formation of the RuF4⁺/F⁻ ion pair in electron collisions with free RuF5 molecules
functional: B2GP-PLYP-D3(BJ)//ωB97X-D3(BJ)
remark: not checked against measurements; a ground state's spin is unsure
thermochemical threshold energy at 0 K: 10.77 eV

e + ScI2(OH) → I + ScI(OH)+ + 2e (dissociative ionization, gas phase)
functional: B2GP-PLYP-D3(BJ)//ωB97X-D3(BJ)
remark: not checked against measurements
thermochemical threshold energy at 0 K: 10.36 eV